## rock-salt indium monoarsenide [Fm-3m, No. 225], -1% biaxial strain in the (001) plane
HSE06 results
minimum optical phonon frequency ω_min at the Γ point (imaginary modes negative): 96.78 cm⁻¹

## ZrSn2GeO8 [I-4, No. 82]
r²SCAN results
minimum optical phonon frequency ω_min at the Γ point (imaginary modes negative): 56.45 cm⁻¹
average electronic part of the relative permittivity: 4.646
orientationally averaged refractive index in the long-wavelength limit: 2.156
refractive index difference n_e − n_o: -0.050

## ordered In0.2Al0.8Sb [Cm, No. 8]
PBEsol results
minimum optical phonon frequency ω_min at the Γ point (imaginary modes negative): 41.47 cm⁻¹

## Ti2TaSn [P4/mmm]
PBEsol results
minimum optical phonon frequency ω_min at the Γ point (imaginary modes negative): 128.6 cm⁻¹
phonon-induced electrical resistivity parallel to the basal plane at room temperature: 28.14 micro-ohm cm
c-axis ρ_e-ph at room temperature: 32.57 micro-ohm cm
λ_e-ph: 0.372
mean free path of electrons at room temperature: 4.707 nm